Calculated properties

Σ31 (7-32)[11-2] symmetric tilt grain boundary in diamond-cubic Si by r2SCAN (remark: not checked against measurements; may depend on the cell's size) → work of separation to the crystal's plain, relaxed faces 2.43 J/m²
(11-25)/(11-25) symmetric tilt interface with common [1-100] axis between two grains of hcp Os by r2SCAN (remark: not checked against measurements) → work of separation to the crystal's plain, relaxed faces 5.66 J/m², work of cleaving the perfect crystal on the boundary's planes 8.32 J/m²